Simulation summary

LDA gives orthorhombic Pt₂Mo (space group No. 71) (-2% biaxial strain parallel to (010)) a density of states within about 0.2 eV of the Fermi energy of 0.611 states/eV per atom and a mean Fermi speed of 5.472 10⁵ m/s.